## WRhCoCu in F-43m
DFT-HSE06 results
total magnetic moment per atom: 0.27 Bohr magnetons per atom

## Sc5Fe4Pd in P4/mmm
DFT-r2SCAN results
total magnetic moment per atom: 0.61 Bohr magnetons per atom

## tetragonal Eu₂Zn₇Al in P4̄m2, tetragonal, +2% uniaxial deformation along [110]
PBEsol+SOC results
total magnetic moment per atom: 1.37 Bohr magnetons per atom

## L12 FePd3 in Pm-3m
r²SCAN-L results
total magnetic moment per atom: 1.07 Bohr magnetons per atom
measured: saturation moment per atom = 1.09 μB (Cu3Au type, 0 K, ordered state)

## trigonal Fe₅Sn in P3̄m1, trigonal, (0001) biaxial strain, ε = -3%
DFT-r2SCAN results
total magnetic moment per atom: 2.13 Bohr magnetons per atom

## CrAu5 in Cmmm, -1.2% uniaxial strain along [010]
DFT-PBEsol results
total magnetic moment per atom: 0.70 Bohr magnetons per atom

## tetragonal VAu₅As in P4/mmm, tetragonal
HSE12 results
remark: not the ground state; doubtful: the cell isn't fully relaxed
total magnetic moment per atom: 0.48 Bohr magnetons per atom

## monoclinic Sr₂CoB₂O₆ in C2/m, monoclinic
PBEsol+SOC results
total magnetic moment per atom: 0.27 Bohr magnetons per atom